Simulation summary

formula  system  theory  remark  nearest-neighbour Ba–P distance, charge state +2 [Å]  Δr(Ba) from the lattice site, q = +2 [Å]
zincblende BP  Ba at the B position (Ba_B)  HSE  this charge state isn't settled  2.54  0.57